Computed values

monoclinic Ga3 Ge2 (#12) | r2SCAN | magnetization M 0.00 μB/atom
rock-salt AlN | r2SCAN | magnetization M 0.00 μB/atom
Ir2MoO7 (Cmc21) | r2SCAN+rVV10 (remark: the magnetic order is undecided) | magnetization M 0.01 μB/atom
tetragonal B20 P20 Si1 (#109) | r2SCAN | magnetization M 0.00 μB/atom
tetragonal Ba1 Cu1 Nd2 O5 (#127) | r2SCAN (remark: 4f moments left out; the magnetic order is undecided) | magnetization M 0.11 μB/atom
Na2LiTi3H3F18 (P1) | r2SCAN | magnetization M 0.00 μB/atom
orthorhombic N3 Sc1 Sr1 Zr1 (#59) | r2SCAN | magnetization M 0.00 μB/atom
cubic Po1 Se1 Te1 (#198) | rev-vdW-DF2 | magnetization M 0.00 μB/atom
rhombohedral C1 Zr3 (#160) | r2SCAN | magnetization M 0.00 μB/atom
hexagonal Cu3 N3 Nb2 S1 (#194) | r2SCAN+rVV10 | magnetization M 0.00 μB/atom
trigonal N1 Zn1 Zr1 (#156) | r2SCAN | magnetization M 0.00 μB/atom
monoclinic Mg3 O5 Sn1 (#12) | r2SCAN | magnetization M 0.00 μB/atom